triclinic Au2C3SeS2 [P-1] was studied in SOGGA (remark: doubtful: it includes the strain energy of another functional's geometry), where its energy relative to the composition-weighted average of Au2C3S3 and Au2C3Se3 in their P-1 forms equals 0.796 meV per atom. Within PET-OMAD-S (machine-learned potential), triclinic ordered Au2C3Se2.5S0.5 [P1] (remark: doubtful: the cell and its end members may not have kept one structure) is found to have an energy relative to the composition-weighted average of Au2C3S3 and Au2C3Se3 in their P-1 forms of -0.009 meV per atom. Within B3LYP, triclinic ordered Au2C3Se1.5S1.5 [P1] (remark: doubtful: it includes the strain energy of another functional's geometry) is found to have an energy relative to the composition-weighted average of Au2C3S3 and Au2C3Se3 in their P-1 forms of -1.887 meV per atom.